compound, symmetry, case, functional, result
Ba2RhPdGa(100) surface, P4/nmm, film thickness 8.9 Å, r²SCAN, computed bandgap energy 0.00 eV
ReGaSi, P4/nmm, -, PET-OMat-S (machine-learned potential), E_f -0.29 eV/atom